r2SCAN run on Sc5Pd4Pt5ZnSn4 (I-4) finished: enthalpy of formation = -0.97 eV atom⁻¹
r2SCAN+D4 run on Bi2OS2 (P4/nmm) finished: enthalpy of formation = -0.78 eV atom⁻¹
r2SCAN run on KBa3GeSe3 (I-43m) finished: enthalpy of formation = -1.78 eV atom⁻¹
r2SCAN run on iridium (Fm-3m) finished: enthalpy of formation = 0.08 eV atom⁻¹
r2SCAN run on Ca7TiN6 (Ibam) finished: enthalpy of formation = -1.18 eV atom⁻¹
r2SCAN run on Pd13Tl2 (Fmmm) finished: enthalpy of formation = -0.08 eV atom⁻¹
r2SCAN run on CaPdF4 (I4/mcm) finished: enthalpy of formation = -2.82 eV atom⁻¹
r2SCAN run on U2CuAu3 (Fmmm) finished: enthalpy of formation = -0.37 eV atom⁻¹
r2SCAN+rVV10 run on Sr4YAlO6Cl2 (Pmma) finished: enthalpy of formation = -3.26 eV atom⁻¹
r2SCAN run on TlSbO3 (Fd-3m) finished: enthalpy of formation = -1.32 eV atom⁻¹
HSE06 run on zinc-blende Ge0.5Si0.5 (F-43m) finished: enthalpy of formation = 0.02 eV atom⁻¹
HSE06 run on AgCu2AsS4 (Pmn21) finished: enthalpy of formation = -0.26 eV atom⁻¹
r2SCAN run on Ac2O2S (P-3m1) finished: enthalpy of formation = -3.42 eV atom⁻¹
r2SCAN run on RuAl2 (I4/mmm) finished: enthalpy of formation = -0.75 eV atom⁻¹
HSEsol run on ordered TlMg3.5Hg3.5Cd8S16 (P-42m) finished: enthalpy of formation = -0.77 eV atom⁻¹
r2SCAN+rVV10 run on ordered IrAsTe0.375Se0.625 (P1) finished: enthalpy of formation = -0.54 eV atom⁻¹